First-principles data

Task: estimate the rVV10 result for a sheet of GeBi2Te4 [R-3m] (2 layers).
Answer: E_vac − E_CBM 4.5 eV

Task: estimate the PBEsol result for ordered TiCoSb0.75As0.25 [P-43m].
Answer: electron band mass 2.28 m0

Task: estimate the MACE-MPA-0 (machine-learned potential) result for Si incorporated on the Al sublattice (Si(Al)) (site 1 of 2) in C14 Al2Zr (1-in-24 replacement).
Answer: substitution energy 0.2 eV

Q: What does r2SCAN give for NiPdSi2 [Pmn21]?
A: The near-Fermi-level density of states (DOS, window half-width ≈ 0.4 eV) is 0.280 states/eV per atom.

Q: What does PBE give for Mn incorporated on the Co sublattice (Mn(Co)) in Co2Ta4N [Fd-3m] (1-in-8 replacement)?
A: The substitution energy is 0.3 eV.

Task: estimate the PET-OMat-S (machine-learned potential) result for a 2D slab of VWSeS3.
Answer: formation energy per atom -0.8 eV per atom

Task: estimate the SevenNet-l3i5 (machine-learned potential) result for GaIn2ScO6 [R3].
Answer: formation energy per atom -2.1 eV per atom

Task: estimate the MACE-MPA-0 (machine-learned potential) result for Si2CSn [I-42d].
Answer: c44 28.05 GPa, maximum phonon frequency at Γ (simulation cell) 471.9 cm-1, Poisson's ratio (Hill) 0.405, longitudinal wave velocity of the polycrystalline aggregate 4.946 km/s, transverse sound velocity vt of the polycrystalline aggregate 1.977 km/s and elastic-constant Debye temperature TD 259.0 K

Task: estimate the PBE+D3 result for Ga incorporated on the Al sublattice (Ga(Al)) (6-fold site) in θ-Al2O3 (1-in-12 replacement) (remark: doubtful: it includes the strain energy of another functional's geometry).
Answer: substitution energy 3.0 eV

Q: What does r2SCAN+rVV10 give for the CdZn2Hg3S3Se3(10-10) surface [P31m] (12.4 Å thin film) (remark: doubtful: it includes the strain energy of another functional's geometry)?
A: The surface energy is 0.4 J/m2.

Q: What does PET-OMat-S+D3(BJ) (machine-learned potential) give for a sheet of In5GaTe2Se4 [Cm] (2 layers)?
A: The cleaving energy is 0.3 J/m2.

Task: estimate the LDA result for the (11-20) surface of CaHfNP [R3m] (5.3 Å film).
Answer: E_vac − E_VBM 4.0 eV